Computed values

- CoNiAl2 (No. 10): WC DOS within ~0.2 eV of E_F 0.716 states/eV per atom, Fermi-surface average of v_F 3.381 10⁵ m/s, spin polarization near E_F -30.59 %, maximum local spin moment 0.589 μ_B
- Ru2Co (No. 164): RPBE DOS within ~0.2 eV of E_F 1.474 states/eV per atom, Fermi-surface average of v_F 3.740 10⁵ m/s, spin polarization near E_F -6.07 %, maximum local spin moment 1.376 μ_B
- Na2Au (I4/mcm): r²SCAN DOS within ~0.2 eV of E_F 0.288 states/eV per atom
- BaTi3O6 (No. 123), at 6 GPa: PBE DOS within ~0.2 eV of E_F 0.366 states/eV per atom, spin polarization near E_F 54.30 %, maximum local spin moment 1.014 μ_B